## BH<sub>2</sub> on Mo(110) with 5.3 preadsorbed Cl atoms per nm², 1.12 nm² surface supercell
rev-vdW-DF2 results
remark: the layer rearranges into a higher form than its reference, and a lower one may exist
minimum adsorbate–surface B–Mo distance: 2.19 Å
minimum adsorbate–surface H–Mo distance: 1.88 Å
longest intra-adsorbate B-H bond length: 1.30 Å